crystal; symmetry; case; expt.; method; remark; result
Cu (copper); Im-3m, No. 229; external pressure of 2 GPa; Cu (phase not stated) at ambient pressure: density 8.96 g/cm³ (cubic); r2SCAN; -; "lattice constant a 2.830 Å; density 9.307 g/cm^3; mean nearest-neighbour distance 2.451 Å; average distance from the Cu site to its 8 nearest neighbors 2.451 Å"
MoRuSi; Pnma; -; -; mBEEF; -; density of states within about 0.4 eV of the Fermi energy 0.719 states/eV per atom
NbWGe (niobium tungsten germanide); P4/nmm, No. 129; lattice fixed to that of ZrWGe; -; LDA; -; density of states within about 0.2 eV of the Fermi energy 0.723 states/eV per atom
Nb2GeSTe; P3m1, No. 156; -; -; r2SCAN+D3(BJ); -; density of states within about 0.2 eV of the Fermi energy 0.436 states/eV per atom
Ga4InAlAg2La2; Pmm2, No. 25; -; -; WC; -; volume per atom 21.0 Å3/atom
Cu-Pb compound Cu6Pb; R-3m, No. 166; -; -; PBEsol; -; ΔH_f 0.16 eV per atom
Ba2LaNbO6 (barium lanthanum niobium oxide); C2/m, No. 12; uniaxial strain ∥ [010]: +3%, transverse dimensions constant; -; HSE06; doubtful: two programs disagree under PBEsol; strain energy E_s 8.012 meV atom⁻¹
Ti-Ir-Rh compound Ti2IrRh5; I4/mmm, No. 139; -; -; PBEsol; -; ΔH_f -0.66 eV per atom
In4SiS3; Cmmm, No. 65; -; -; PBEsol; -; "density of states within about 0.4 eV of the Fermi energy 0.294 states/eV per atom; relative energy E_rel (reference: I4/mmm ordering) 27.16 meV atom⁻¹"
Ni-Ag-Sn compound Ni2AgSn4; R-3m, No. 166; -; -; PBEsol; -; density of states within about 0.2 eV of the Fermi energy 0.360 states/eV per atom
KSbF4; C2, No. 5; -; -; HSE06; -; calculated min. direct gap 5.760 eV
Pb2Si2CGe3; Cmm2, No. 35; -; -; PBEsol; -; volume per atom 22.6 Å3/atom